Simulation summary

compound & space group & case & method & remark & result \\
\hline
diamond (C) & - & Sn–H defect pair (Sn$_{\mathrm{C}}$–H$_{\mathrm{i}}$), net spin moment: 0 μB for charge +1, 1 μB for charge 0 & HISS & the pair isn't bound at some charges; other motions may carry the capture; the carrier moves to other atoms on the way, and a lower barrier may exist; one vibration describes it poorly; such barriers missed their lab check, and real ones can be far lower & Marcus barrier height for electron trapping at the defect with charge +1 0.49 eV \\
diamond cubic Si & Fd-3m & Se on Si's site next to interstitial Ni, net spin 0 μB at charge +2 and 1 μB at charge +1 & HSE06 & other motions may carry the capture; such barriers missed their lab check, and real ones can be far lower & ΔE$_b$ for h⁺ capture (Marcus), initial charge state +1 0.82 eV \\
monoclinic ZrO$_2$ & - & C interstitial (C$_{\mathrm{i}}$), net spin moment: 0 μB for charge +4, 1 μB for charge +3, metastable defect configuration for charge +3 & DD-r²SCAN & one charge is never the lowest (negative U); such barriers missed their lab check, and real ones can be far lower & Marcus barrier height for electron trapping at the defect with charge +4 0.06 eV \\
cubic In$_2$O$_3$ & - & substitutional Te on the O site (Te$_{\mathrm{O}}$), net spin moment: 0 μB for charge +4, 1 μB for charge +3 & HSE06 & it has rearranged away from the named sites; one charge is never the lowest (negative U); the host also self-traps holes; from an extrapolated curve; such barriers missed their lab check, and real ones can be far lower & ΔE$_b$ for h⁺ capture (Marcus), initial charge state +3 0.15 eV \\